Relaxed structures from a DFT study of the reaction O-H* + O-SiH3* → (O)2SiH2* + H2 (later ligand exchange; following O-H* + SiH3(NiPr2) → O-SiH3* + HNiPr2; the grafted Si is bonded to one O of the surface) on hydroxylated α-Al2O3(0001), with 15.3 bridging OH per nm²

They can include metastable forms and reference structures, such as a clean host or a free molecule. Learned potentials proposed many of the starting structures, and made any amorphous part.

A slab (Al49H21O84Si), relaxed in r2SCAN+rVV10 with the first 35 atoms held:
155
Lattice="12.5758 0 0 -6.2879 10.891 0 0 0 25" pbc="T T F"
Al 0.001 0 6
Al 8.085 1.556 6
Al 3.594 3.112 6
Al -0.897 4.668 6
Al 7.187 6.224 6
Al 2.696 7.78 6
Al -1.796 9.335 6
O 11.002 0.59 6.137
O 1.299 1.069 6.137
O 3.871 1.453 6.137
O 6.511 2.146 6.137
O 9.383 2.625 6.137
O -0.621 3.009 6.137
O 2.019 3.702 6.137
O 4.892 4.181 6.137
O 7.464 4.565 6.137
O -2.472 5.258 6.137
O 0.401 5.737 6.137
O 2.972 6.121 6.137
O 5.612 6.814 6.137
O -4.091 7.293 6.137
O -1.519 7.677 6.137
O 1.121 8.369 6.137
O 3.994 8.848 6.137
O 6.565 9.233 6.137
O -3.37 9.925 6.137
O -0.498 10.404 6.137
O 2.074 10.788 6.137
Al 5.39 1.038 7.002
Al 0.899 2.594 7.002
Al 8.984 4.149 7.002
Al 4.492 5.705 7.002
Al 0.001 7.261 7.002
Al -4.49 8.817 7.002
Al 3.594 10.373 7.002
Al 2.695 0.519 7.279
Al 10.78 2.074 7.281
Al 6.289 3.632 7.281
Al 1.798 5.188 7.281
Al -2.694 6.743 7.281
Al 5.389 8.297 7.284
Al 0.899 9.855 7.279
O 4.274 0.068 8.274
O 6.79 0.563 8.275
O 9.6 0.935 8.276
O -0.215 1.617 8.278
O 2.298 2.111 8.274
O 5.106 2.49 8.278
O 7.87 3.181 8.281
O 10.381 3.677 8.281
O 0.617 4.041 8.273
O 3.377 4.736 8.282
O 5.891 5.227 8.278
O 8.703 5.602 8.286
O -1.116 6.287 8.281
O 1.398 6.782 8.281
O 4.204 7.154 8.288
O 6.971 7.842 8.284
O -3.091 8.337 8.278
O -0.285 8.711 8.275
O 2.478 9.402 8.28
O 4.991 9.89 8.278
O -4.775 10.265 8.28
Al 8.09 1.559 9.147
Al 3.592 3.111 9.149
Al -0.887 4.664 9.142
Al -1.794 9.338 9.139
Al 7.185 6.22 9.156
Al 2.692 7.783 9.164
Al 6.288 10.884 9.151
Al 5.389 1.048 9.606
Al 0.897 2.585 9.607
Al 8.986 4.158 9.616
Al 4.483 5.708 9.619
Al -0.002 7.255 9.612
Al -4.496 8.814 9.615
Al 3.592 10.365 9.61
O -0.637 3.219 10.444
O 2.211 3.58 10.447
O -0.684 10.307 10.445
O 8.365 0.13 10.453
O 11.186 0.468 10.464
O 1.112 0.958 10.465
O 3.872 1.675 10.462
O 6.697 2.04 10.467
O 9.2 2.525 10.465
O 4.709 4.078 10.464
O 7.47 4.794 10.469
O -2.281 5.159 10.497
O 0.21 5.614 10.454
O 2.948 6.342 10.486
O 5.796 6.698 10.473
O 8.308 7.191 10.479
O -1.516 7.896 10.469
O 1.296 8.267 10.456
O 3.794 8.736 10.471
O 6.559 9.447 10.468
O -3.185 9.812 10.464
Al 2.697 0.518 11.385
Al 10.78 2.056 11.383
Al 6.291 3.638 11.392
Al 1.796 5.167 11.383
Al -2.673 6.752 11.406
Al 5.368 8.284 11.399
Al 0.909 9.871 11.356
Al 12.553 0.002 11.721
Al 8.064 1.586 11.72
Al 3.577 3.135 11.717
Al -0.923 4.652 11.704
Al 7.178 6.25 11.729
Al -1.813 9.363 11.697
Al 2.626 7.775 11.756
O 0.637 4.154 12.496
O -0.263 8.92 12.542
O 6.944 0.451 12.604
H 4.821 0.607 12.644
O 9.602 1.095 12.562
O -0.422 1.526 12.621
O 2.452 1.995 12.606
H 0.335 2.136 12.626
O 5.115 2.662 12.57
O 7.668 3.103 12.629
O -2.038 3.539 12.611
O 3.145 4.647 12.608
O 6.055 5.117 12.615
O 8.734 5.785 12.582
O 1.46 6.678 12.642
O 4.183 7.31 12.567
O 6.754 7.763 12.635
O -2.9 8.214 12.615
O 2.26 9.323 12.62
O 5.128 9.771 12.606
H 3.035 9.91 12.642
O -4.765 10.424 12.568
O -2.212 10.874 12.62
H 8.423 3.714 12.655
H 3.86 5.299 12.681
O -1.199 6.19 12.69
H 7.485 8.403 12.654
H 7.368 0.154 13.414
H 2.846 1.717 13.436
H -1.644 3.262 13.442
H 0.88 4.261 13.419
H 6.439 4.829 13.446
H -0.163 9.304 13.413
H 9.772 1.349 13.468
H 5.274 2.922 13.476
H 8.867 6.045 13.494
H 4.326 7.493 13.495
H -2.536 8 13.477
H 5.487 9.488 13.45
H -4.608 10.694 13.473
Si 0.119 6.633 13.567
H -0.12 7.729 14.541
H 0.334 5.521 14.558
